{"compound": "amorphous InGaZn4O7 capped with amorphous HfO2", "system": "O vacancy with added 2 F (charge 0; 1.3 Å into the amorphous InGaZn4O7 from the interface; nearest its centre are F at 0.9 Å, F at 1.5 Å and Zn at 1.8 Å) in a stack", "method": "PBEsol on HSE06 geometries", "remark": "atoms' shifts narrowly missed their lab check; one small model of the interface", "Zn 2p ΔBE due to the defect (initial state, single atom, r = 1.8 Å from the defect centre) [eV]": 0.04, "In 3d ΔBE due to the defect (initial state, single atom, r = 2.1 Å from the defect centre) [eV]": -0.05, "Zn 2p ΔBE due to the defect (initial state, single atom, r = 2.5 Å from the defect centre) [eV]": 0.37, "initial-state O 1s BE shift due to the defect for the atom with the lower of 2 distinct values 3.0 Å from its center [eV]": -0.39, "initial-state ΔBE(O 1s) due to the defect (single atom, higher ΔBE of 2 site types 3.0 Å from defect center) [eV]": 0.12, "Hf 4f ΔBE due to the defect (initial state, single atom, r = 3.0 Å from the defect centre) [eV]": -0.06}
{"compound": "amorphous InGaZnO4 capped with amorphous Al2O3", "system": "N on O's site with added H (charge 0; 0.7 Å into the amorphous InGaZnO4 from the interface; nearest its centre are N at 0.5 Å, H at 0.5 Å and Zn at 2.1 Å) in a stack", "method": "PBEsol on HSE06 geometries", "remark": "atoms' shifts narrowly missed their lab check; one small model of the interface; includes a wider rearrangement of the stack", "Zn 2p ΔBE due to the defect (initial state, single atom, r = 2.1 Å from the defect centre) [eV]": 0.63, "Ga 2p ΔBE due to the defect (initial state, single atom, r = 2.2 Å from the defect centre) [eV]": 0.17, "change in Al 2p binding energy on introducing the defect (initial-state model, 2-atom average at 2.3 Å from the defect centre) [eV]": 0.11, "O 1s ΔBE due to the defect (initial state, single atom, r = 2.3 Å from the defect centre) [eV]": -0.36, "initial-state O 1s BE shift due to the defect for the atom with the lower of 2 distinct values 2.7 Å from its center [eV]": -0.04, "initial-state ΔBE(O 1s) due to the defect (single atom, higher ΔBE of 2 site types 2.7 Å from defect center) [eV]": 0.17}